1. pre-reactive complex for the protonolysis reaction TaF5 + CH3OH → Ta(CH3O)F4 + HF in the gas phase, 2S+1 = 1: ωB97X-D3(BJ) entropy with respect to the infinitely separated reactants (298 K, 1 bar) -146.0 J/(mol K), net Hirshfeld charge on the first reactant moiety -0.28 e
2. reactant complex of the gas-phase abstraction Ru(C2H5)Cp(CO)2 + Cl → Ru(C2H4)Cp(CO)2 + HCl, total electron spin 1/2: ωB97X-D3(BJ) entropy with respect to the infinitely separated reactants (298 K, 1 bar) -115.2 J/(mol K), ruthenium–chlorine interatomic distance for the additional bond joining the reactants 2.71 angstrom, Mayer bond order of the additional Ru–Cl bond between the two reactants 0.58, net Hirshfeld charge on the first reactant moiety 0.35 e, total spin population on the atoms of the first reactant 0.74
3. an intermediate of the gas-phase ligand exchange ZrF4 + AlH(CH3)2 → ZrHF3 + Al(CH3)2F, singlet, with both the old and the new bonds: ωB97X-D3(BJ) entropy with respect to the infinitely separated reactants (298 K, 1 bar) -153.4 J/(mol K), zirconium–aluminum interatomic distance for the additional bond joining the reactants 3.02 angstrom, Mayer bond order of the additional Zr–Al bond between the two reactants 0.17, net Hirshfeld charge on the first reactant moiety -0.05 e
4. pre-reaction complex of the gas-phase reaction MoOF4 + Si(OH)2(OSiH3)2 → Mo(OSi(OH)(OSiH3)2)(OH)F4, singlet; second reactant: a molecular model of a geminal silanol; surface modeled: silica: ωB97X-D3(BJ) entropy with respect to the infinitely separated reactants (298 K, 1 bar) -187.6 J/(mol K), net Hirshfeld charge on the first reactant moiety -0.12 e
5. intermediate minimum on the potential energy surface for the gas-phase ligand exchange BCl3 + AlI3 → BCl2I + AlClI2, 2S+1 = 1, both reactant-side and product-side bonds present: ωB97X-D3(BJ) entropy with respect to the infinitely separated reactants (298 K, 1 bar) -157.3 J/(mol K), net Hirshfeld charge on the first reactant moiety -0.08 e
6. reactant complex of the gas-phase reaction Ru(C2H5)Cp(CO) + SiH3OH → RuH(OSiH3)(C2H5)Cp(CO), singlet; second reactant: a molecular model of a lone silanol, in its smallest model; surface modeled: silica: ωB97X-D3(BJ) entropy with respect to the infinitely separated reactants (298 K, 1 bar) -160.5 J/(mol K), net Hirshfeld charge on the first reactant moiety 0.10 e
7. association complex formed by TiF4 and AlH(CH3)2 in the gas phase before they exchange ligands to yield TiHF3 and Al(CH3)2F, 2S+1 = 1: ωB97X-D3(BJ) entropy with respect to the infinitely separated reactants (298 K, 1 bar) -169.3 J/(mol K), titanium–carbon interatomic distance for the additional bond joining the reactants 2.22 angstrom, Mayer bond order of the additional Ti–C bond between the two reactants 0.76, net Hirshfeld charge on the first reactant moiety -0.13 e
8. intermediate minimum on the potential energy surface for the gas-phase ligand exchange MoCl4 + AlI3 → MoCl3I + AlClI2, triplet state, old and new bonds both present: ωB97X-D3(BJ) entropy with respect to the infinitely separated reactants (298 K, 1 bar) -166.3 J/(mol K), net Hirshfeld charge on the first reactant moiety -0.04 e, total spin population on the atoms of the first reactant 1.96
9. product complex for the gas-phase silylation reaction Co(CH2CHCH2)(CO)3 + SiH2Cl2 → Co(SiHCl2)(CO)3 + CH3CHCH2, 2S+1 = 1: ωB97X-D3(BJ) entropy with respect to the infinitely separated reactants (298 K, 1 bar) -172.4 J/(mol K), carbon–silicon interatomic distance for the additional bond joining the reactants 2.67 angstrom, Mayer bond order of the additional C–Si bond between the two reactants 0.12, net Hirshfeld charge on the first reactant moiety 0.05 e
10. pre-reactive complex for the protonolysis reaction SiH2Cl2 + HN(CH3)2 → SiHCl2N(CH3)2 + H2 in the gas phase, 2S+1 = 1: ωB97X-D3(BJ) entropy with respect to the infinitely separated reactants (298 K, 1 bar) -159.9 J/(mol K), net Hirshfeld charge on the first reactant moiety -0.26 e
11. intermediate minimum on the potential energy surface for the gas-phase ligand exchange Al(C2H5)3 + Al(CH3)3 → Al(C2H5)2(CH3) + Al(C2H5)(CH3)2, 2S+1 = 1, both reactant-side and product-side bonds present: ωB97X-D3(BJ) entropy with respect to the infinitely separated reactants (298 K, 1 bar) -208.9 J/(mol K), d(Al–Al) of the additional bond between the reactants 2.54 angstrom, MBO of the additional inter-reactant Al–Al bond 0.22, net Hirshfeld charge on the first reactant moiety 0.01 e
12. product complex of the vapor-phase ligand redistribution MoF6 + Zn(C2H5)2 → Mo(C2H5)F5 + Zn(C2H5)F, 2S+1 = 1: ωB97X-D3(BJ) entropy with respect to the infinitely separated reactants (298 K, 1 bar) -175.8 J/(mol K), fluorine–zinc interatomic distance for the additional bond joining the reactants 2.06 angstrom, Mayer bond order of the additional F–Zn bond between the two reactants 0.23, net Hirshfeld charge on the first reactant moiety -0.36 e
13. product complex of the vapor-phase ligand redistribution TiCl4 + AlI3 → TiCl3I + AlClI2, 2S+1 = 1: ωB97X-D3(BJ) entropy with respect to the infinitely separated reactants (298 K, 1 bar) -160.4 J/(mol K), chlorine–aluminum interatomic distance for the additional bond joining the reactants 2.23 angstrom, Mayer bond order of the additional Cl–Al bond between the two reactants 0.72, net Hirshfeld charge on the first reactant moiety -0.01 e
14. reactant complex (RC) for the insertion reaction RhCl(CO)2 + SiCl2 → Rh(SiCl3)(CO)2 in the gas phase, 2S+1 = 1: ωB97X-D3(BJ) entropy with respect to the infinitely separated reactants (298 K, 1 bar) -181.6 J/(mol K), rhodium–chlorine interatomic distance for the additional bond joining the reactants 2.39 angstrom, Mayer bond order of the additional Rh–Cl bond between the two reactants 0.47, net Hirshfeld charge on the first reactant moiety 0.12 e
15. prereaction complex for gas-phase formation of RhH(CH3)Cl(PF3)2 from RhCl(PF3)2 and CH4 by oxidative addition (OA), 2S+1 = 1: ωB97X-D3(BJ) entropy with respect to the infinitely separated reactants (298 K, 1 bar) -136.8 J/(mol K), rhodium–hydrogen interatomic distance for the additional bond joining the reactants 2.10 angstrom, Mayer bond order of the additional Rh–H bond between the two reactants 0.13, net Hirshfeld charge on the first reactant moiety -0.10 e
16. pre-reaction complex of the gas-phase protolysis Al(CH3)3 + CH3CH(CH3)OH → Al(CH3CH(CH3)O)(CH3)2 + CH4, 2S+1 = 1: ωB97X-D3(BJ) entropy with respect to the infinitely separated reactants (298 K, 1 bar) -168.6 J/(mol K), net Hirshfeld charge on the first reactant moiety -0.31 e
17. product complex of the vapor-phase ligand redistribution MoF5 + AlH3 → MoHF4 + AlH2F, total electron spin 1/2: ωB97X-D3(BJ) entropy with respect to the infinitely separated reactants (298 K, 1 bar) -147.6 J/(mol K), molybdenum–aluminum interatomic distance for the additional bond joining the reactants 2.86 angstrom, Mayer bond order of the additional Mo–Al bond between the two reactants 0.25, molybdenum–hydrogen interatomic distance for the additional bond joining the reactants 1.74 angstrom, Mayer bond order of the additional Mo–H bond between the two reactants 0.67, fluorine–aluminum interatomic distance for the additional bond joining the reactants 1.75 angstrom
18. reactant complex of the gas-phase abstraction Cu(iPr-amd) + OH → Cu(CH3CH(CH2)NC(CH3)NCH(CH3)CH3) + H2O, doublet; iPr-amd: N,N'-diisopropylacetamidinate: ωB97X-D3(BJ) entropy with respect to the infinitely separated reactants (298 K, 1 bar) -136.4 J/(mol K), copper–oxygen interatomic distance for the additional bond joining the reactants 1.78 angstrom, Mayer bond order of the additional Cu–O bond between the two reactants 1.06, net Hirshfeld charge on the first reactant moiety 0.38 e, total spin population on the atoms of the first reactant 0.84
19. product complex of the vapor-phase ligand redistribution BCl3 + Al(CH3)3 → BCl2CH3 + Al(CH3)2Cl, 2S+1 = 1: ωB97X-D3(BJ) entropy with respect to the infinitely separated reactants (298 K, 1 bar) -170.6 J/(mol K), chlorine–aluminum interatomic distance for the additional bond joining the reactants 2.30 angstrom, Mayer bond order of the additional Cl–Al bond between the two reactants 0.62, net Hirshfeld charge on the first reactant moiety -0.04 e
20. product complex of the vapor-phase ligand redistribution GeCl4 + AlH3 → GeHCl3 + AlH2Cl, 2S+1 = 1: ωB97X-D3(BJ) entropy with respect to the infinitely separated reactants (298 K, 1 bar) -119.5 J/(mol K), chlorine–aluminum interatomic distance for the additional bond joining the reactants 2.51 angstrom, Mayer bond order of the additional Cl–Al bond between the two reactants 0.37, net Hirshfeld charge on the first reactant moiety 0.00 e
21. product complex of the vapor-phase ligand redistribution MoI4 + AlH3 → MoHI3 + AlH2I, triplet state: ωB97X-D3(BJ) entropy with respect to the infinitely separated reactants (298 K, 1 bar) -127.8 J/(mol K), molybdenum–aluminum interatomic distance for the additional bond joining the reactants 2.88 angstrom, Mayer bond order of the additional Mo–Al bond between the two reactants 0.28, molybdenum–hydrogen interatomic distance for the additional bond joining the reactants 1.78 angstrom, Mayer bond order of the additional Mo–H bond between the two reactants 0.48, iodine–aluminum interatomic distance for the additional bond joining the reactants 2.61 angstrom
22. product complex of the gas-phase protolysis Ni(CH2CHCH2)Cp + HCl → Ni(CH2CHCH2)Cl + CpH, 2S+1 = 1: ωB97X-D3(BJ) entropy with respect to the infinitely separated reactants (298 K, 1 bar) -133.0 J/(mol K), net Hirshfeld charge on the first reactant moiety 0.29 e
23. prereaction complex for gas-phase formation of Rh(NH2)2Cl(PF3)2 from RhCl(PF3)2 and N2H4 by oxidative addition (OA), 2S+1 = 1: ωB97X-D3(BJ) entropy with respect to the infinitely separated reactants (298 K, 1 bar) -170.0 J/(mol K), net Hirshfeld charge on the first reactant moiety -0.21 e
24. intermediate minimum on the potential energy surface for the gas-phase ligand exchange In(CH3)3 + Al(C2H5)3 → In(C2H5)(CH3)2 + Al(C2H5)2(CH3), 2S+1 = 1, both reactant-side and product-side bonds present: ωB97X-D3(BJ) entropy with respect to the infinitely separated reactants (298 K, 1 bar) -205.2 J/(mol K), indium–aluminum interatomic distance for the additional bond joining the reactants 2.70 angstrom, Mayer bond order of the additional In–Al bond between the two reactants 0.14, net Hirshfeld charge on the first reactant moiety 0.09 e
25. intermediate minimum on the potential energy surface for the gas-phase ligand exchange WOCl4 + BH3 → WH(O)Cl3 + BH2Cl, 2S+1 = 1, both reactant-side and product-side bonds present: ωB97X-D3(BJ) entropy with respect to the infinitely separated reactants (298 K, 1 bar) -147.7 J/(mol K), tungsten–boron interatomic distance for the additional bond joining the reactants 2.70 angstrom, Mayer bond order of the additional W–B bond between the two reactants 0.20, net Hirshfeld charge on the first reactant moiety 0.16 e
26. reactant complex (RC) for the abstraction MoO2F2(g) + CH3(g) → MoO2F(g) + CH3F(g), total electron spin 1/2: ωB97X-D3(BJ) entropy with respect to the infinitely separated reactants (298 K, 1 bar) -120.2 J/(mol K), molybdenum–carbon interatomic distance for the additional bond joining the reactants 2.83 angstrom, Mayer bond order of the additional Mo–C bond between the two reactants 0.33, net Hirshfeld charge on the first reactant moiety -0.11 e, total spin population on the atoms of the first reactant 0.17
27. product complex for the gas-phase silylation reaction CuCl + Si2Cl6 → Cu(SiCl3) + SiCl4, 2S+1 = 1: ωB97X-D3(BJ) entropy with respect to the infinitely separated reactants (298 K, 1 bar) -133.0 J/(mol K), copper–chlorine interatomic distance for the additional bond joining the reactants 2.31 angstrom, Mayer bond order of the additional Cu–Cl bond between the two reactants 0.40, net Hirshfeld charge on the first reactant moiety 0.17 e
28. reactant complex of the gas-phase reaction Ru(C2H5)Cp(CO)2 + SiF(OSiH3)3 → RuCpF(CO)2 + Si(OSiH3)3(CH2CH3), singlet; second reactant: a molecular model of a fluoride; surface modeled: silica: ωB97X-D3(BJ) entropy with respect to the infinitely separated reactants (298 K, 1 bar) -193.6 J/(mol K), net Hirshfeld charge on the first reactant moiety 0.03 e
29. product complex of the gas-phase reaction Si(CH3)3(NHSi(CH3)3) + Si(OH)(OSiH3)3 → Si(CH3)3(OSi(OSiH3)3) + Si(CH3)3(NH2), singlet; second reactant: a molecular model of a lone silanol; surface modeled: silica: ωB97X-D3(BJ) entropy with respect to the infinitely separated reactants (298 K, 1 bar) -212.0 J/(mol K), net Hirshfeld charge on the first reactant moiety 0.16 e
30. reactant complex of the gas-phase oxidative addition Ir(acac)(CO) + CH3CH2I → Ir(C2H5)(acac)I(CO), singlet; acac: acetylacetonate: ωB97X-D3(BJ) entropy with respect to the infinitely separated reactants (298 K, 1 bar) -169.7 J/(mol K), net Hirshfeld charge on the first reactant moiety -0.27 e
31. the reactant complex of the gas-phase silylation GaF3 + Si2H6 → Ga(SiH3)F2 + SiH3F, singlet: ωB97X-D3(BJ) entropy with respect to the infinitely separated reactants (298 K, 1 bar) -133.4 J/(mol K), gallium–hydrogen interatomic distance for the additional bond joining the reactants 1.86 angstrom, Mayer bond order of the additional Ga–H bond between the two reactants 0.24, net Hirshfeld charge on the first reactant moiety -0.20 e
32. intermediate minimum on the potential energy surface for the gas-phase ligand exchange AlF3 + Al(CH3)2Cl → AlClF2 + Al(CH3)2F, 2S+1 = 1, both reactant-side and product-side bonds present: ωB97X-D3(BJ) entropy with respect to the infinitely separated reactants (298 K, 1 bar) -171.3 J/(mol K), net Hirshfeld charge on the first reactant moiety -0.15 e